Hf2 Nb1 S5 Te1 [P3m1, no. 156]
functional: MACE-MPA-0 (machine-learned potential)
remark: doubtful: it includes the strain energy of another functional's geometry
ΔE_f: -1.2 eV atom⁻¹

Se3 Sn1 [P4/nmm, no. 129]
functional: PET-OMAD-S (machine-learned potential)
remark: doubtful: it relaxed to a cell whose proportions differ from the given one's by over 8%
ΔE_f: -0.1 eV atom⁻¹

SnH2F2 [C2/c]
functional: r2SCAN+D3(BJ)
ΔE_f: -1.3 eV atom⁻¹

Au2 Cu1 Ni3 Sn2 [Pm, no. 6]
functional: WC
remark: doubtful: it includes the strain energy of another functional's geometry
ΔE_f: 0.0 eV atom⁻¹

O8 Pd4 Sr1 [R-3m, no. 166]
functional: WC
remark: doubtful: it includes the strain energy of another functional's geometry
ΔE_f: -0.9 eV atom⁻¹

Nb2MoAl [Fm-3m]
functional: PET-OMat-S (machine-learned potential)
ΔE_f: -0.1 eV atom⁻¹

Li8 Pd1 [I4/mmm, no. 139]
functional: LDA
remark: doubtful: it includes the strain energy of another functional's geometry
ΔE_f: -0.1 eV atom⁻¹

Ga1 In7 S4 Se4 [P3m1, no. 156]
functional: PET-MAD-S 1.6+D3(BJ) (machine-learned potential)
ΔE_f: -0.7 eV atom⁻¹

Al5 Mo1 Nb1 Pt1 [Pmm2, no. 25]
functional: BEEF-vdW
ΔE_f: -0.5 eV atom⁻¹

WMo5N3 [P3m1]
functional: OFR2
remark: doubtful: it includes the strain energy of another functional's geometry
ΔE_f: -0.4 eV atom⁻¹

Hf2Mn2Zn [Immm]
functional: LAK
remark: doubtful: it includes the strain energy of another functional's geometry
ΔE_f: 0.4 eV atom⁻¹

GeSb2Se2Te2 [R-3m]
functional: mBEEF
ΔE_f: 0.1 eV atom⁻¹

S2 Sb6 Te7 [C2/m, no. 12]
functional: r2SCAN+D3(BJ)
ΔE_f: -0.1 eV atom⁻¹

Sr2AlTaO6 (strontium aluminum tantalate) [P4/mmm, no. 123], P4/mmm configuration 1 prior to optimization
functional: HSE06
ΔE_f: -3.2 eV atom⁻¹

V3MoC4 [Imma]
functional: revTPSS
remark: doubtful: it includes the strain energy of another functional's geometry
ΔE_f: -0.4 eV atom⁻¹

Ga2 Mg1 Se3 Te1 [P1, no. 1], P1 ordered phase, 42% dissimilar pairs
functional: PET-OMat-S (machine-learned potential)
ΔE_f: -0.7 eV atom⁻¹